{"formula": "the aqueous cleavage of the Zn-O bond of Zn(OH)(H2O)2-OSn(OH)3 (a cluster model of an oxide of In, Ga, Zn or Sn, such as IGZO or ITO) by water", "case": "3 further explicit waters, in pure water, hydrolysis", "xc": "PBE0-D3(BJ)/SMD//B3LYP-D4", "remark": "this method missed its lab check; includes the metal's uptake of water; the metal may hold too few waters; forms with a further bridge, which can be much lower, were left out", "ΔG of the reactant complex vs. separated reactants (25 °C) [kJ mol⁻¹]": -71.6, "ΔG‡ (Zn–O cleavage, 25 °C, vs. separated reactants) [kJ mol⁻¹]": -42.1, "product-complex free energy at 25 °C, referenced to the free reactants [kJ mol⁻¹]": -62.8}
{"formula": "Si–N bond cleavage by HF together with H3O⁺ in the silicon nitride cluster model Si(NH2)(OH)2-NH2 in aqueous solution", "case": "3 additional explicit water molecules, 1 M preassociated etchant, associative pathway", "xc": "r2SCAN-D4/SMD//B3LYP-D4", "remark": "this method missed its lab check", "ΔG of the reactant complex vs. separated reactants (25 °C) [kJ mol⁻¹]": -27.7, "Gibbs free energy change at 25 °C from the separated reactants to transition state 1 (Si-O bond-forming step) [kJ mol⁻¹]": -16.5, "G_rel of the 1st intermediate (adduct, T = 25 °C, referenced to separated reactants) [kJ mol⁻¹]": -44.8, "free energy of the second transition state (2 hydrogen transfers) with respect to the isolated reactants at 25 °C [kJ mol⁻¹]": -37.6, "relative Gibbs energy of the adduct INT2 (25 °C, separated reactants as zero) [kJ mol⁻¹]": -94.9, "ΔG(separated reactants → TS3, 25 °C) for Si–F formation coupled with 3 H transfers [kJ mol⁻¹]": -49.3}
{"formula": "bond-cleaving attack of HF, accompanied by H3PO4, on the Si–N bond of the Si3N4 cluster model Si(NHSiH3)3-NH2 in water", "case": "3 additional explicit water molecules, 1 M preassociated etchant, associative pathway", "xc": "ωB97M-V/SMD//B3LYP-D4", "remark": "this method missed its lab check", "ΔG of the reactant complex vs. separated reactants (25 °C) [kJ mol⁻¹]": -7.9, "Gibbs free energy change at 25 °C from the separated reactants to transition state 1 (Si-O bond-forming step) [kJ mol⁻¹]": 9.7, "G_rel of the 1st intermediate (adduct, T = 25 °C, referenced to separated reactants) [kJ mol⁻¹]": -10.0, "free energy of the hydrogen-transfer transition state TS2 with respect to the isolated reactants at 25 °C [kJ mol⁻¹]": -3.8, "relative Gibbs energy of the adduct INT2 (25 °C, separated reactants as zero) [kJ mol⁻¹]": -25.4, "ΔG(separated reactants → TS3, 25 °C) for Si–F formation coupled with 2 H transfers [kJ mol⁻¹]": 14.2}
{"formula": "aqueous cleavage of the Si-N bond of Si(OPO(OH)2)(OH)2-NHSiH3 (a cluster model of nitride in phosphoric acid) by water", "case": "model with 3 extra explicit waters, reacting associatively in pure water", "xc": "r2SCAN-D4/SMD//B3LYP-D4", "remark": "this method missed its lab check", "ΔG of the reactant complex vs. separated reactants (25 °C) [kJ mol⁻¹]": -34.8, "Gibbs free energy change at 25 °C from the separated reactants to transition state 1 (Si-O bond-forming step) [kJ mol⁻¹]": 0.4, "G_rel of the 1st intermediate (adduct, T = 25 °C, referenced to separated reactants) [kJ mol⁻¹]": -6.6, "relative Gibbs energy of the adduct INT2 (25 °C, separated reactants as zero) [kJ mol⁻¹]": -37.5, "relative Gibbs energy of TS3 (Si-N scission, 25 °C, separated reactants = 0) [kJ mol⁻¹]": -19.7, "product-complex free energy at 25 °C, referenced to the free reactants [kJ mol⁻¹]": -75.6}
{"formula": "NH3-promoted aqueous hydrolysis of Si(OH)3-F at the Si-F bond", "case": "3 extra explicit H2O, [etchant] = 1 M, associative pathway", "xc": "ωB97M-V/C-PCM//B3LYP-D4", "remark": "this method missed its lab check", "ΔG of the reactant complex vs. separated reactants (25 °C) [kJ mol⁻¹]": 16.9, "Gibbs free energy change at 25 °C from the separated reactants to transition state 1 (Si-O bond-forming step) [kJ mol⁻¹]": 42.5, "G_rel of the 1st intermediate (adduct, T = 25 °C, referenced to separated reactants) [kJ mol⁻¹]": 28.0, "free energy of the hydrogen-transfer transition state TS2 with respect to the isolated reactants at 25 °C [kJ mol⁻¹]": 34.9, "relative Gibbs energy of the adduct INT2 (25 °C, separated reactants as zero) [kJ mol⁻¹]": 11.6, "relative Gibbs energy of TS3 (Si-F scission, 25 °C, separated reactants = 0) [kJ mol⁻¹]": 35.9}
{"formula": "the aqueous cleavage of the Sc-N bond of Sc(OH)2(H2O)-NHSc(OH)2(H2O) (a cluster model of ScN) by HF2⁻", "case": "3 further explicit waters, etchant at 1 mol/L, a path on which the metal first binds the new group", "xc": "ωB97M-V/SMD//B3LYP-D4", "remark": "this method missed its lab check; includes the metal's uptake of water; the metal may hold too few waters; forms with a further bridge, which can be much lower, were left out", "ΔG of the reactant complex vs. separated reactants (25 °C) [kJ mol⁻¹]": -75.8, "Gibbs free energy change at 25 °C from the separated reactants to transition state 1 (Sc-F bond-forming step) [kJ mol⁻¹]": -55.3, "free energy of intermediate 1 (bond not yet cleaved, new ligand other than water bound to the metal) at 25 °C with respect to the separated reactants [kJ mol⁻¹]": -108.5, "G_rel(TS2) at 25 °C (Sc–F bond making, isolated reactants = 0) [kJ mol⁻¹]": -62.2, "free energy of intermediate 2, with the bond unbroken and a new non-aqua ligand on the metal centre, relative to the isolated reactants at 25 °C [kJ mol⁻¹]": -128.6, "ΔG‡ for Sc-N cleavage with H transfer via TS3 measured from the separated reactants at 25 °C [kJ mol⁻¹]": -76.8}
{"formula": "Si-N bond breaking by OH⁻ (aqueous, SiO_xN_y cluster model Si(OSiH3)2(NH2)-NHSiH3)", "case": "3 extra explicit H2O, [etchant] = 1 M, associative pathway", "xc": "ωB97M-V/C-PCM//B3LYP-D4", "remark": "this method missed its lab check", "ΔG of the reactant complex vs. separated reactants (25 °C) [kJ mol⁻¹]": 35.8, "Gibbs free energy change at 25 °C from the separated reactants to transition state 1 (Si-O bond-forming step) [kJ mol⁻¹]": 47.6, "G_rel of the 1st intermediate (adduct, T = 25 °C, referenced to separated reactants) [kJ mol⁻¹]": 9.3, "free energy of the hydrogen-transfer transition state TS2 with respect to the isolated reactants at 25 °C [kJ mol⁻¹]": 39.9, "relative Gibbs energy of the adduct INT2 (25 °C, separated reactants as zero) [kJ mol⁻¹]": 35.0, "relative Gibbs energy of TS3 (Si-N scission, 25 °C, separated reactants = 0) [kJ mol⁻¹]": 37.6}
{"formula": "Si–Cl bond rupture by F⁻(aq) in the post-halogen-etch silicon model cluster Si(SiH3)3–Cl", "case": "3 extra explicit H2O, [etchant] = 1 M, associative pathway", "xc": "r2SCAN-D4/SMD//B3LYP-D4", "remark": "this method missed its lab check", "ΔG of the reactant complex vs. separated reactants (25 °C) [kJ mol⁻¹]": 32.7, "Gibbs free energy of the intermediate (adduct) relative to the separated reactants at 25 °C [kJ mol⁻¹]": -14.7, "product-complex free energy at 25 °C, referenced to the free reactants [kJ mol⁻¹]": -28.5}